Simulation summary

| Crystal | Symmetry | Functional | Result |
|---|---|---|---|
| MgGa2S4 | I-4 | r2SCAN+rVV10 | minimum directional electron effective mass 0.29 m₀; m*e along the heaviest axis 0.35 m₀; conduction-band density of states effective mass 0.30 m₀; interband spacing to the next-higher band at the electron band edge 0.34 eV; minimum energy separation to the next conduction band for states near the CBM 0.31 eV; hole effective mass in the lightest direction 1.38 m₀ |
| LaAgO2 | P6_3/mmc | DFT (r2SCAN) | minimum directional electron effective mass 0.63 m₀; m*e along the heaviest axis 0.99 m₀; conduction-band density of states effective mass 0.82 m₀; interband spacing to the next-higher band at the electron band edge 0.86 eV; minimum energy separation to the next conduction band for states near the CBM 0.59 eV; splitting between the spin-up and spin-down conduction band minima 0.00 eV |